hybrid DFT (HSE06) gives the (001) face of AuAgSn2 (P2_1/m, no. 11) (t_film = 21.1 Å) (remark: doubtful: it includes the strain energy of another functional's geometry) a surface energy per unit area of 0.4 J m⁻².
hybrid DFT (HSE06) predicts that the (100) face of NaPdTl2F6 (I4/mmm, no. 139) (t_film = 11.9 Å) (remark: doubtful: it includes the strain energy of another functional's geometry) has a surface energy per unit area of 0.3 J m⁻².
rVV10 gives a neutral gallium self-interstitial (Ga_i) in Sc4GaAl3N8 (Cm, no. 8) (vs. pure elements, 32 atoms/cell) (remark: doubtful: it includes the strain energy of another functional's geometry) an energy of formation of 6.3 eV.
MACE-MPA-0 (machine-learned potential) predicts that a neutral Li interstitial in Ge3As2P (C2/m) (36-atom cell, from the pure elements) (remark: doubtful: it includes the strain energy of another functional's geometry) has an energy of formation of -0.9 eV.
hybrid DFT (HSE06) predicts that MgCuAs (P3m1, no. 156) (remark: doubtful: the average over energy may be far from the value at the Fermi level itself, and can even change the other way) has a density of states within about 0.4 eV of the Fermi energy of 0.086 states/eV per atom.
WC predicts that Sn2Ge2RuP4 (P1, no. 1) (remark: doubtful: it includes the strain energy of another functional's geometry) has an energy relative to the composition-weighted average of Ge4RuP4 and Sn4RuP4 in their P1 forms of 31.25 meV atom⁻¹.
hybrid DFT (HSE06) gives the (10-10) face of RuZn2Si (P6_3/mmc, no. 194) (t_film = 6.9 Å) a calculated energy band gap of 0.0 eV.
DFT-PBEsol predicts that the (10-10) face of Ti2Mn3Si (P6_3/mmc, no. 194) (t_film = 12.2 Å) has a surface energy per unit area of 3.1 J m⁻².
WC gives PtCu (Pm-3m, no. 221) (remark: doubtful: the average over energy may be far from the value at the Fermi level itself, and can even change the other way) a density of states within about 0.4 eV of the Fermi energy of 1.182 states/eV per atom.
DFT (r2SCAN) gives Mn6Co5Ga (Cmmm, no. 65) a cell volume per atom of 12 Å³/atom.
DFT-PBEsol gives the (10-10) face of Ba5Ca (P-62m, no. 189) (t_film = 12.8 Å) a calculated energy band gap of 0.0 eV.
DFT (LDA) predicts that a tin substitutional on indium (Sn_In) (site 1 of 2) in In2AlP3 (C222_1, no. 20) (1-in-8 replacement) (remark: doubtful: it includes the strain energy of another functional's geometry) has an energy of substitution of 1.1 eV.
DFT-PBEsol gives a neutral iodine-on-copper antisite (I_Cu) in CuI3 (P-1, no. 2) (copper-rich, 32 atoms/cell) an energy of formation of 1.1 eV.
MACE-MPA-0 (machine-learned potential) predicts that a manganese substitutional on titanium (Mn_Ti) (site 1 of 4) in Ti5Mo3 (Pmm2, no. 25) (1-in-20 replacement) has an energy of substitution of 0.0 eV.
DFT (r2SCAN) predicts that a lead substitutional on indium (Pb_In) in Cs2KInCl6 (Fm-3m, no. 225) (1-in-4 replacement) has an energy of substitution of 2.1 eV.
DFT (LDA) gives TiWO3 (C2/m, no. 12) (remark: doubtful: it includes the strain energy of another functional's geometry) a ΔE_f of -2.6 eV atom⁻¹.
hybrid DFT (HSE06) predicts that Pt4CuAl7 (R3m) has a density of states within about 0.4 eV of the Fermi energy of 0.327 states/eV per atom.
hybrid DFT (HSE06) gives a freestanding sheet of Zr3Se4Te2 a length of lattice vector a of 3.866 Å, a unit-cell edge length b of 20.02 Å and a vertical distance between the top and bottom atoms of 3.740 Å.
EV93 gives a freestanding sheet of HgVO3 (P-1, no. 2) (1L) a hole effective mass m_h* harmonically averaged over directions of 2.589 m₀.
mTASK gives a freestanding sheet of NbS2H (R3m, no. 160) (2-layer) a calculated energy band gap of 2.8 eV.
HISS gives Cs3Rb2CuSb2 (R-3m, no. 166) a calculated energy band gap of 1.7 eV.
DFT (r2SCAN) gives a titanium substitutional on vanadium (Ti_V) in zircon-type ScVO4 (1-in-8 replacement) a length of lattice vector a of 6.785 Å, a unit-cell parameter c of 6.159 Å, an average nearest-neighbor distance at the 4-coordinate dopant site of 1.802 Å and a relative variation of the volume per atom of 0.840 %.
DFT-PBEsol gives a nickel substitutional on iridium (Ni_Ir) in Ca4Ir (I4_1/amd, no. 141) (1-in-6 replacement) an energy of substitution of 1.0 eV.
SG4 gives a rhodium substitutional on indium (Rh_In) in CuInTe2 (I-42d, no. 122) (1-in-8 replacement) a calculated HOMO-LUMO energy gap ΔE_HL of 0.000 eV.
hybrid DFT (HSE06) predicts that SrAgBi (F-43m, no. 216) (remark: doubtful: it includes the strain energy of another functional's geometry) has a ΔE_f of -0.6 eV atom⁻¹.
r²SCAN+rVV10 predicts that a molybdenum substitutional on aluminum (Mo_Al) in rhombohedral perovskite LaAlO3 (1-in-8 replacement) has a net spin magnetisation per cell of 3 Bohr magnetons and a highest spin moment of any atom of 1.709 Bohr magnetons.
HSE12s predicts that a film with its surfaces parallel to the (0001) planes of Mg3YCu3 (around 9 Å in thickness, indices relative to the ordered structure's axes, outermost Mg exchanged for Li) has a work function of 3.3 eV.
DFT-PBEsol gives Pd10CdNi (C2/m) a density of states within about 0.4 eV of the Fermi energy of 1.416 states/eV per atom, a near-E_F spin polarization of -24.26 %, a modulus of rigidity (Hill average) of 58.65 GPa, a modulus of elasticity (Hill average) of 159.6 GPa, a frequency of the highest optical mode at Γ in the computed cell of 230.4 cm⁻¹ and a highest spin moment of any atom of 0.951 Bohr magnetons.
rVV10 gives Ti2ZrMoTe8 (P2/m, no. 10) (remark: not the ground state) a density of states within about 0.4 eV of the Fermi energy of 0.571 states/eV per atom, a near-E_F spin polarization of 4.13 % and a highest spin moment of any atom of 1.222 Bohr magnetons.
HSE06+D3(BJ) gives a freestanding sheet of Bi2PoSe2 (R3m, no. 160) (1L) (remark: doubtful) a CBM depth below vacuum of 5.1 eV.
hybrid DFT (HSE06) gives the (100) face of Ru4Ir4Co (I4/mmm, no. 139) (t_film = 8.0 Å) (remark: doubtful) a work function of 4.3 eV.
DFT (r2SCAN) predicts that a film with its surfaces parallel to the (100) planes of Sc2Au2Zn3 (around 9 Å in thickness, indices relative to the ordered structure's axes, outermost Au exchanged for Ag) has a density of states within about 0.2 eV of the Fermi energy of 0.783 states/eV per atom.